Calculated properties

Compound & System & Theory & Remark & Log10 of the rate of crossing the barrier in s⁻¹ (from the gas at 1 Torr, per free site, 100 °C) & Log10 of the rate of crossing the barrier in s⁻¹ (from the gas at 1 Torr, per free site, 200 °C) & Log10 of the rate of crossing the barrier in s⁻¹ (from the gas at 1 Torr, per free site, 300 °C) & Log10 of the rate of crossing the barrier in s⁻¹ (from the gas at 1 Torr, per free site, 400 °C) & Log10 of the rate constant of crossing the barrier in s⁻¹ (from the adsorbed state, 100 °C) & Log10 of the rate constant of crossing the barrier in s⁻¹ (from the adsorbed state, 200 °C) \\
\hline
α-cristobalite SiO2(101) slab with 4.9 single Si–OH groups per square nanometer of surface & reaction O-GeH3* + NH3 → O-GeH2(NH2)* + H2 (co-reactant's ligand exchange; following O-H* + Ge2H6 → O-GeH3* + GeH4; the grafted Ge is bonded to one O of the surface; GeH3 = germyl), 1.63 nm² cell & transition-state theory on HSE06-D3(BJ)//r²SCAN+rVV10 with a CCSD(T) cluster correction & r2SCAN+rVV10 missed its lab check on barriers & -17.6 & -13.8 & -11.3 & -9.6 & -15.4 & -10.0 \\